Simulation summary

rhombohedral TiBiScRuO<sub>6</sub> (space group R3) by SevenNet-l3i5 (machine-learned potential) → ΔH<sub>f</sub> -2.02 eV atom⁻¹
magnesite (magnesium carbonate) (space group R-3c), nitrogen replacing oxygen (NO), 1 in 18 by vdW-DF-cx (remark: doubtful: it includes the strain energy of another functional's geometry) → substitution energy E<sub>sub</sub> 4.32 eV
(110) zincblende cadmium(II) telluride surface (space group F-43m), 9.4 Å film by PET-OMAD-S+D3(BJ) (machine-learned potential) → E<sub>surf</sub> 0.47 J m-2
(100) MnP-type nickel monosilicide surface, 7.7 Å film by PBE+D2 → WF 4.83 eV [experiment: NiSi (Pnma): work function 4.84 eV]
Cu3Au-type PtCu<sub>3</sub>, zinc replacing platinum (ZnPt), 1 in 8 by optB86b-vdW (remark: doubtful: it includes the strain energy of another functional's geometry) → substitution energy E<sub>sub</sub> 0.05 eV
Cd3ZnSe4 (space group P3m1), (11-20) surface, 10.5 Å film by DFT-LDA (remark: doubtful: it includes the strain energy of another functional's geometry) → E<sub>surf</sub> 0.37 J m-2
monoclinic SiGe<sub>4</sub>C (space group Cm) by DFT (PBEsol) → average volume per atom 18.7 Å³ per atom
monoclinic YLuTa<sub>2</sub>O<sub>8</sub> (space group C2), hafnium replacing tantalum (HfTa) (site 1 of 2), 1 in 4 by r2SCAN meta-GGA → net spin magnetisation per cell 1 Bohr magnetons, highest spin magnetic moment among all atomic sites 0.228 Bohr magnetons